Computed values

Formula & System & Method & Remark & Result \\
\hline
amorphous oxide with a metal composition of In:Ga:Zn = 4:2:3 & O atom (bonded to 3 In; 3.61 Å from the defect) at interstitial H (charge -1; as H on metal; nearest metals In at 1.9 Å, In at 2.1 Å, In at 3.0 Å, Zn at 3.3 Å and Ga at 3.6 Å) & LAK on r²SCAN geometries & such values missed their lab check; a learned potential made the glass; usually not the lowest form at this charge & ¹⁷O quadrupole coupling C_Q (eQV_zz/h) 5.29 MHz \\
low-density amorphous structure of InGaZnO$_4$ at 5.24 grams per cubic centimetre & O atom (of a hydroxyl; neighbours Zn at 2.03 Å (which has 4 O), Zn at 2.05 Å (4 O), In at 2.15 Å (5 O); H at 0.969 Å; 0.97 Å from the defect) at an O vacancy holding two H (charge +2; as one H on metal and a hydroxyl; the missing O was bonded to 2 Ga and 1 Zn; nearest metals Ga at 1.8 Å, Zn at 2.0 Å, Ga at 2.7 Å, Zn at 3.1 Å and Zn at 3.6 Å) & LAK on r²SCAN geometries & such values missed their lab check; a learned potential made the glass & ¹⁷O quadrupole coupling C_Q (eQV_zz/h) -6.64 MHz; EFG asymmetry parameter η 0.44 \\